[HSE] orthorhombic strontium indium silicide Sr2InSi (No. 38): density of states within about 0.2 eV of the Fermi energy = 0.250 states/eV per atom, average v_F = 5.200 10⁵ m/s, isotropic shear modulus μ (Hill approximation) = 28.08 GPa, aggregate Young's modulus Y (VRH) = 67.06 GPa, Poisson's ratio ν_H in the Hill approximation = 0.194, polycrystalline longitudinal sound velocity = 4.243 km s⁻¹